DFT results

According to r2SCAN+D3(BJ), orthorhombic CuO4Sn3 in Pmm2 (using the CdSn3O4 cell parameters) has a DOS within ~0.2 eV of E_F of 0.252 states/eV per atom.

According to DFT (LDA), a sheet of MnPTe3 (-1.5% biaxial strain in its plane) has a DOS within ~0.2 eV of E_F of 0.855 states/eV per atom, a spin polarization around the Fermi energy of -55.48 %, a maximum spin magnetic moment on a single atom of 1.579 μB and a mean in-plane stress (σ_xx + σ_yy)/2 (negative in compression) of -1.339 N/m.

At the DFT-PBEsol level, tetragonal Te8TiW in P422 (using the HfWTe8 cell parameters) shows a DOS within ~0.2 eV of E_F of 0.311 states/eV per atom.

At the DFT (LDA) level, tetragonal Mg2P2Pb in P-4m2 shows a DOS within ~0.2 eV of E_F of 0.441 states/eV per atom.

At the DFT-PBE level, B2 AuZn in Pm-3m (under 8 GPa pressure) shows a DOS within ~0.2 eV of E_F of 0.230 states/eV per atom and an average band velocity magnitude at E_F of 14.91 10⁵ m/s.

According to rev-vdW-DF2, monoclinic Se4SnTa in P2/m has a DOS within ~0.2 eV of E_F of 0.446 states/eV per atom, a Voigt–Reuss–Hill shear modulus of 19.22 GPa and an isotropic Young's modulus in the Voigt–Reuss–Hill (VRH) scheme of 48.26 GPa.

At the revPBE level, hexagonal AlMnNi in P63/mmc shows a DOS within ~0.2 eV of E_F of 0.646 states/eV per atom, a spin polarization around the Fermi energy of -43.42 % and a maximum spin magnetic moment on a single atom of 3.003 μB.

According to revPBE, tetragonal MnO (manganese(II) oxide) in P42/mmc (remark: not the ground state; doubtful) has a DOS within ~0.2 eV of E_F of 0.509 states/eV per atom and a spin polarization around the Fermi energy of 20.64 %.

At the SCAN level, rhombohedral MoNb in R-3m shows a DOS within ~0.2 eV of E_F of 0.835 states/eV per atom.

At the DFT-PBE level, tetragonal Al3Co2FeNi2 in I4mm shows a DOS within ~0.2 eV of E_F of 0.523 states/eV per atom, a spin polarization around the Fermi energy of -17.71 % and a maximum spin magnetic moment on a single atom of 2.771 μB.

According to DFT-PBEsol, monoclinic GeSi4Sn3 in Cm (biaxial ε_∥ = -1.5%, (001) plane) has a DOS within ~0.2 eV of E_F of 0.168 states/eV per atom, an E_strain of 3.711 meV/atom and an avg. in-plane stress (+ = tension) of -1.535 GPa.

According to WC, Heusler Co2MoSi has a DOS within ~0.2 eV of E_F of 1.724 states/eV per atom, an average band velocity magnitude at E_F of 1.689 10⁵ m/s, a spin polarization around the Fermi energy of -30.63 % and a maximum spin magnetic moment on a single atom of 0.930 μB.

At the DFT-PBEsol level, PdSn4 in Ccce (remark: doubtful) shows a DOS within ~0.2 eV of E_F of 0.329 states/eV per atom.

According to vdW-DF-C09, cubic Ru3Ta in Pm-3m has a DOS within ~0.2 eV of E_F of 1.094 states/eV per atom and an average band velocity magnitude at E_F of 4.936 10⁵ m/s.

According to WC, tetragonal CoGa5Ti in P4/mmm has a DOS within ~0.2 eV of E_F of 0.441 states/eV per atom.

According to RPBE, a sheet of FeBr2 (iron(II) bromide) has a DOS within ~0.2 eV of E_F of 1.064 states/eV per atom, a spin polarization around the Fermi energy of -100 % and a maximum spin magnetic moment on a single atom of 3.423 μB.